DFT results

compound, space group, theory, volume [Å³ per atom]
KCN (potassium cyanide), "Cmc2₁, No. 36", DFT (r2SCAN), 16.4